rhombohedral LiCu₆ (R3̄, No. 148), (213̄1) slab
functional: r²SCAN
work function φ: 4.4 eV

NaAgGa6 (P4/mmm), (102) surface
functional: r²SCAN
work function φ: 4.2 eV

rhombohedral Bi₁₀Te₃ (R3̄m, No. 166), (0001) slab
functional: r²SCAN
work function φ: 4.0 eV

orthorhombic Ho₂S (Pnma, No. 62), (301) slab
functional: r²SCAN
work function φ: 3.2 eV

monoclinic Na₃HgBi (P2₁/m, No. 11), (110) slab
functional: r²SCAN+rVV10
work function φ: 2.5 eV

cubic Nb₃Al₂N (P4₁32, No. 213), (110) slab
functional: r²SCAN
work function φ: 4.1 eV

Sc5Se3 (Pnma), (010) surface
functional: r²SCAN
work function φ: 3.1 eV

Th2Tl (I4/mcm), (312) surface
functional: r²SCAN
work function φ: 3.4 eV